DFT results

Crystal, Symmetry, Theory, Plasma frequency ω_p [eV], Fermi-surface rms average of v_F [×10⁵ m/s], Interconnect figure of merit ρλ [×10⁻¹⁶ Ω m²], Minimum plasma frequency [eV], Highest plasma frequency ω_p in any direction [eV], Resistivity scaling figure of merit ρλ for the best axis [×10⁻¹⁶ Ω m²]
Y2Pt7Ga12, P-6, DFT-r2SCAN, 3.55, 6.40, 27.0, 1.96, 5.48, 12.0